Computed values

1. (0001) face of beta-Si3N4 bearing 6.0 NH2 and 6.0 NH species per square nanometre, Cl atom (in a molecule with no bond to the surface; bonded to Cl; accepting an H bond from N) of intact adsorbed Cl2, coverage 0.67 per nm²: PBEsol ΔSCF on r²SCAN+rVV10 geometries (remark: not checked against measurements; less sure, as electrons probably drifted into a level that the hole pulls down; a charge-transfer final state, so the main line may lie higher) core-level Cl 2p3/2 binding-energy shift (relative to Cl bonded to Cl in gaseous Cl2) -4.41 eV
2. clean (111) surface of palladium, Cl atom (in Cl3Si; bonded to Si; one of 2 alike) of reacted SiHCl3 (split into Cl3Si (on Pd) and H (on Pd)), coverage 0.95 per nm²: PBEsol ΔSCF on r²SCAN+rVV10 geometries (remark: not checked against measurements; other products may be lower) core-level Cl 2p3/2 binding-energy shift (relative to Cl bonded to Si in gaseous SiHCl3, after adding the adsorbate-free surface's work function) -2.94 eV
3. pristine monoclinic HfO2(-111), Cl atom (bonded to Cl) of intact adsorbed Cl2, coverage 0.76 per nm²: r²SCAN ΔSCF on r²SCAN+rVV10 geometries (remark: not checked against measurements; at best metastable, as a reacted form is lower; less sure, as electrons probably drifted into a level that the hole pulls down) core-level Cl 2p3/2 binding-energy shift (relative to Cl bonded to Cl in gaseous Cl2) -2.73 eV, final-state (screening) part of the Cl 2p3/2 shift (relative to Cl bonded to Cl in gaseous Cl2) -2.77 eV
4. clean β-Ga2O3(010) surface, Cl atom (bonded to Hf, and to Ga of the surface) of intact adsorbed HfCl4, coverage 0.73 per nm²: PBEsol ΔSCF on r²SCAN+rVV10 geometries (remark: not checked against measurements; the surface is metastable, as it has a lower form; at best metastable, as a reacted form is lower; a bond of the surface opens) core-level Cl 2p3/2 binding-energy shift (relative to Cl bonded to Hf in gaseous HfCl4) -0.87 eV
5. bare CoSi2(111), ending in a Si-Co-Si trilayer, Cl atom (in Cl2MoO; bonded to Mo, and to Si of the surface) of reacted MoOCl4 (split into Cl2MoO (on Co and Si), Cl (on Si) and Cl (on Co and Si)), coverage 0.91 per nm²: r²SCAN ΔSCF on r²SCAN+rVV10 geometries (remark: not checked against measurements; other products may be lower) core-level Cl 2p3/2 binding-energy shift (relative to Cl bonded to Mo in gaseous MoOCl4, after adding the adsorbate-free surface's work function) -2.09 eV, initial-state part of the Cl 2p3/2 shift (relative to Cl bonded to Mo in gaseous MoOCl4, after adding the adsorbate-free surface's work function) 0.06 eV, final-state (screening) part of the Cl 2p3/2 shift (relative to Cl bonded to Mo in gaseous MoOCl4, after adding the adsorbate-free surface's work function) -2.15 eV
6. α-cristobalite SiO2(101) with OSiMe3 and OH coverages of 2.4 and 2.4 nm⁻², Cl atom (bonded to Nb; Cl-Nb 2.32 Å; one of 4 alike) of intact adsorbed NbCl5, coverage 0.61 per nm²: PBEsol ΔSCF on r²SCAN+rVV10 geometries (remark: not checked against measurements; one of several forms of this termination) core-level Cl 2p3/2 binding-energy shift (relative to Cl bonded to Nb in gaseous NbCl5, a mean over 5 such atoms) -2.02 eV
7. clean (111) surface of rhodium, Cl atom (in Cl4Ta; bonded to Ta, and to Rh of the surface; one of 3 alike) of the adsorbed product of the step TaCl5 → TaCl4* + Cl*, coverage 1.01 per nm²: RPBE ΔSCF on r²SCAN+rVV10 geometries (remark: not checked against measurements; the product may have lower forms) core-level Cl 2p3/2 binding-energy shift (relative to Cl bonded to Ta in gaseous TaCl5, a mean over 5 such atoms, after adding the adsorbate-free surface's work function) -2.27 eV
8. clean (111) surface of nickel, Cl atom (bonded to 3 Ni of the surface) of the adsorbed product of the step MoCl5 → MoCl4* + Cl*, coverage 1.20 per nm²: r²SCAN ΔSCF on r²SCAN+rVV10 geometries (remark: not checked against measurements; the product may have lower forms) core-level Cl 2p3/2 binding-energy shift (relative to Cl bonded to H in gaseous HCl, after adding the adsorbate-free surface's work function) -3.92 eV, initial-state part of the Cl 2p3/2 shift (relative to Cl bonded to H in gaseous HCl, after adding the adsorbate-free surface's work function) 0.46 eV, final-state (screening) part of the Cl 2p3/2 shift (relative to Cl bonded to H in gaseous HCl, after adding the adsorbate-free surface's work function) -4.38 eV